First-principles data

At the HSE12s level, Li14Cu2O9 (P-3) shows a largest single-site spin moment (m_max) of 0.828 Bohr magnetons.